DFT results

| crystal | symmetry | case | method | result |
|---|---|---|---|---|
| BaGa₂Sb₂O₇ | No. 155 | n-type carriers | HSE06 + SOC | thermopower S with 1e+18 carriers/cm³ at 900 K -701 μV/K; thermopower S with 1e+19 carriers/cm³ at 900 K -502 μV/K; thermopower S with 1e+20 carriers/cm³ at 900 K -304 μV/K; thermopower S with 1e+21 carriers/cm³ at 900 K -107 μV/K |
| ordered GeSe₀.₂₅S₀.₇₅ | No. 6 | - | r2SCAN | powder SHG coefficient 52.6 pm/V; largest nonlinear optical coefficient d with fundamental and second harmonic polarised in the same direction 90.9 pm/V; nonlinear optical Miller delta δ_M 0.036 pm/V |